cubic SrSi2 by PET-MAD-S 1.6 (machine-learned potential) → bulk elastic modulus 61 GPa [experimental value: bulk modulus 50.3 GPa (SrSi2 type)]
W2Mo2Se7Te (Pm) by LDA → directionally averaged hole effective mass (harmonic mean) 0.929 m₀